Calculated properties

With RPBE//r²SCAN+rVV10, we obtain for the etch step (*Si)2(*SiCl)SiCl → (*Si)2SiCl2 + *Si (Cl moving from its neighbour; once the site has reacted with 1 Cl2) on bare Si(100), with buckled dimers (p(2×2)) (1.18 nm² cell) (remark: r2SCAN+rVV10 missed its lab check on barriers) an energy barrier of 1.83 eV.
With ωB97M-V//r²SCAN+rVV10, we obtain for the reaction SiMe3(NMe2) → SiMe3* + NMe2* (opening one of the surface's Si-O bonds; SiMe3(NMe2) = (dimethylamino)trimethylsilane) on α-cristobalite SiO₂(101) surface with 4.9 Cl atoms per nm² (supercell area of 1.63 nm²) (remark: r2SCAN+rVV10 missed its lab check on barriers) a barrier height measured from the adsorbed state of 2.55 eV and a saddle-point energy relative to the isolated reactants of 2.09 eV.